Computed values

AlAs (Pa-3) | HSE03 | calculated band gap 0.86 eV; vs measured: AlAs (F-43m): band gap = 2.23 eV